Simulation summary

With DFT (r2SCAN), we obtain for one additional S atom incorporated in an amorphous Ta4N5 matrix (mean across supercells) (remark: not checked against measurements; a most stable site has a host atom moved to another place, and a lower one may have been missed; a site's energy may be too low, if the glass itself settled; leaves out a cell with no converged saddle; a learned potential made the glass) a zero-point correction to the activation energy of diffusion of 0.00 eV.